Calculated properties

With DD-PBE0 on HSE06 geometries, we obtain for the F-Mg pair (F_O–Mg_Hf) in m-hafnia (charge 0, spin 1/2, on the O site with 3 Hf at a mean 2.08 Å, about C1 symmetry, nucleus: O with 2 Hf at 2.00 to 2.01 Å and 1 Mg at 2.13 Å, 2.72 Å from the atom with the most spin) (remark: this charge is never the stable one) a Fermi contact hyperfine coupling a_iso of ¹⁷O of -5.84 MHz, an electron–nuclear dipolar coupling constant T for ¹⁷O (A∥ = A_iso + 2T) of -6.87 MHz, a nuclear quadrupole coupling constant of ¹⁷O of 1.13 MHz and a spin-up minus spin-down electron count in the atom's Voronoi cell of 0.038 electrons.

With r²SCAN on HSE06 geometries, we obtain for a Ni atom occupying an Al lattice site (Ni_Al) in α-aluminum oxide (charge -2, spin 1/2, about C1 symmetry, nucleus: O with 3 Al at 1.77 to 1.87 Å and 1 Ni at 2.00 Å, 2.0 Å from the atom with the most spin) (remark: in a test radical the isotropic part was over 25% off the all-electron value) a Fermi contact hyperfine coupling a_iso of ¹⁷O of -7.11 MHz and an electron–nuclear dipolar coupling constant T for ¹⁷O (A∥ = A_iso + 2T) of -2.42 MHz.

Calculations on the Mg-Ta pair (Mg_Zr–Ta_Zr) in m-zirconium dioxide (charge -2, spin 1/2, about C1 symmetry, nucleus: O with 1 Ta at 2.02 Å and 2 Zr at 2.09 to 2.14 Å, 2.02 Å from the atom with the most spin) with hybrid DFT (HSE06) yield a Fermi contact hyperfine coupling a_iso of ¹⁷O of 3.86 MHz, an electron–nuclear dipolar coupling constant T for ¹⁷O (A∥ = A_iso + 2T) of -2.72 MHz, a nuclear quadrupole coupling constant of ¹⁷O of -1.58 MHz, an EFG asymmetry parameter η of 0.77, a spin-up minus spin-down electron count in the atom's Voronoi cell of 0.031 electrons and a site-projected net spin of s character (PAW sphere) of -0.001 electrons.

Calculations on the Mg-N pair (Mg_Hf–N_O) in ordered Hf0.5Zr0.5O2 [Pc, #7] (polar orthorhombic phase, Hf and Zr in alternate (001) planes, charge +2, spin 1/2, on the O site with 2 Hf and 1 Zr at a mean 2.11 Å, about C1 symmetry, nucleus: O with 1 N at 1.36 Å, 2 Zr at 2.25 to 2.40 Å and 1 Mg at 2.33 Å, 1.36 Å from the atom with the most spin) with PBEsol on HSE06 geometries yield a Fermi contact hyperfine coupling a_iso of ¹⁷O of -9.84 MHz, an electron–nuclear dipolar coupling constant T for ¹⁷O (A∥ = A_iso + 2T) of -24.2 MHz, a nuclear quadrupole coupling constant of ¹⁷O of -11.7 MHz and a spin-up minus spin-down electron count in the atom's Voronoi cell of 0.139 electrons.